Simulation summary

Compound	Symmetry	Case	Functional	Remark	Result
2H-WS2	-	vacancy-Ta pair (V(W)–Ta(W))	HSE06	Ta_W–v_W(-3) may not be converged; shallow levels aren't counted	lowest stable charge -3 e
hexagonal Zr2NiP2	P6_3/mmc, no. 194	-	r²SCAN	-	formation energy -1.42 eV/atom